Calculated properties

The (001) surface plane of tetragonal VTi4N4 (I4/m) (film thickness 4.2 Å) was studied in DFT-LDA, where its density of states N(E) averaged over approximately EF ± 0.2 eV equals 0.728 states/eV per atom. Within PBEsol+SOC, the (110) surface plane of tetragonal Cu2NiIr (P4mm) (film thickness 3.7 Å) is found to have a density of states N(E) averaged over approximately EF ± 0.2 eV of 1.238 states/eV per atom, a largest on-site spin moment of 0.549 Bohr magnetons and a magnitude of the largest atomic orbital magnetic moment of 0.080 Bohr magnetons. The (110) surface plane of tetragonal La2O (P4/mmm) (film thickness 5.1 Å) was studied in HISS, where its density of states N(E) averaged over approximately EF ± 0.2 eV equals 0.608 states/eV per atom. Within r²SCAN+SOC, the (100) surface of LaZr2Ir2 (I4/mmm) (6.8 Å film) is found to have a density of states N(E) averaged over approximately EF ± 0.2 eV of 1.009 states/eV per atom. Within r²SCAN, the (001) surface of PdAu2Sn2 (C2/c) (13.1 Å film) is found to have a density of states N(E) averaged over approximately EF ± 0.2 eV of 0.381 states/eV per atom. Within HSE, trigonal AgRh2Sr6 (P-31m) is found to have a density of states N(E) averaged over approximately EF ± 0.2 eV of 0.483 states/eV per atom. Within GGA-PBEsol, the (110) surface of TiTaMoAl (P4mm) (9.2 Å film) is found to have a density of states N(E) averaged over approximately EF ± 0.2 eV of 0.825 states/eV per atom. Within optB88-vdW, a (100) film of Ta2NbAl2 (about 14 Å thick (on the ordered crystal's own axes), with Zn for the outermost Al) is found to have a density of states N(E) averaged over approximately EF ± 0.2 eV of 0.736 states/eV per atom. tetragonal NiPt2Fe3 (P4/mmm) was studied in vdW-DF-cx, where its density of states N(E) averaged over approximately EF ± 0.2 eV equals 0.758 states/eV per atom, its spin polarization around the Fermi energy equals -52.86 % and its largest on-site spin moment equals 2.868 Bohr magnetons. tetragonal AlZn2Cu (I4/mmm) was studied in rev-vdW-DF2, where its density of states N(E) averaged over approximately EF ± 0.2 eV equals 0.319 states/eV per atom and its mean magnitude of the group velocity on the Fermi surface equals 11.37 10⁵ m/s. The (110) surface of ZrCu2Zn (Fm-3m) (4.3 Å film) was studied in WC (remark: doubtful), where its density of states N(E) averaged over approximately EF ± 0.2 eV equals 0.664 states/eV per atom. Within optB88-vdW, a (110) film of BaGa2Al4 (about 9 Å thick (on the ordered crystal's own axes)) (remark: doubtful) is found to have a density of states N(E) averaged over approximately EF ± 0.2 eV of 0.367 states/eV per atom. Within r²SCAN+rVV10, the (11-20) surface of Cr3N (P6322) (11.5 Å film) is found to have a density of states N(E) averaged over approximately EF ± 0.2 eV of 0.895 states/eV per atom. Within r²SCAN, the (100) surface plane of tetragonal Ni4Co4Mn (I4/mmm) (film thickness 14.8 Å) is found to have a density of states N(E) averaged over approximately EF ± 0.2 eV of 0.905 states/eV per atom, a spin polarization around the Fermi energy of -73.67 % and a largest on-site spin moment of 3.588 Bohr magnetons. Within DFT-LDA, an atomically thin sheet of trigonal manganese ditelluride (P-3m1) (1-layer-thick film) is found to have a density of states N(E) averaged over approximately EF ± 0.2 eV of 0.608 states/eV per atom, a spin polarization around the Fermi energy of -54.28 %, a largest on-site spin moment of 2.433 Bohr magnetons, a MCA energy per film area (positive: easy axis, negative: easy plane) of -1.014 mJ/m² and a local orbital moment on the most magnetic species of 0.064 Bohr magnetons. The (100) surface plane of tetragonal Rh2YB2C (I4/mmm) (film thickness 9.4 Å) was studied in TM, where its density of states N(E) averaged over approximately EF ± 0.2 eV equals 0.305 states/eV per atom. Within HSE, the (001) surface plane of monoclinic AlAuMgCa (C2/m) (film thickness 7.6 Å) is found to have a density of states N(E) averaged over approximately EF ± 0.2 eV of 0.339 states/eV per atom. A (100) surface slab of Cu2YSi2 (approximately 8 Å thick, with Ni on the outermost Cu sites) was studied in r²SCAN, where its density of states N(E) averaged over approximately EF ± 0.2 eV equals 0.641 states/eV per atom. The (001) surface plane of tetragonal Sc2Ti2CBi2 (I4/mmm) (film thickness 7.4 Å) was studied in r²SCAN, where its density of states N(E) averaged over approximately EF ± 0.2 eV equals 0.730 states/eV per atom. The (10-10) surface plane of rhombohedral Cu5Mg (R32) (film thickness 7.8 Å) was studied in HSE, where its density of states N(E) averaged over approximately EF ± 0.2 eV equals 0.260 states/eV per atom. The (110) surface plane of tetragonal Zn4Au5Hf (P4/mmm) (film thickness 8.8 Å) was studied in GGA-PBEsol, where its density of states N(E) averaged over approximately EF ± 0.2 eV equals 0.416 states/eV per atom. VMo2CrN4 (P3m1) was studied in DFT-LDA, where its density of states N(E) averaged over approximately EF ± 0.2 eV equals 0.426 states/eV per atom. Within HSE, a (110) surface slab of Ni4Pd (~9 Å thick ({100} of the parent cubic lattice), outermost Pd replaced by Au) (remark: doubtful: the run may have ended in a false, metastable or unconverged electronic or spin state) is found to have a density of states N(E) averaged over approximately EF ± 0.2 eV of 0.206 states/eV per atom, a spin polarization around the Fermi energy of -3.93 % and a largest on-site spin moment of 1.126 Bohr magnetons. Within DFT-LDA, the (10-10) surface plane of hexagonal Ni5Ir (P-62m) (film thickness 11.3 Å) is found to have a density of states N(E) averaged over approximately EF ± 0.2 eV of 1.787 states/eV per atom, a spin polarization around the Fermi energy of -41.67 % and a largest on-site spin moment of 0.728 Bohr magnetons.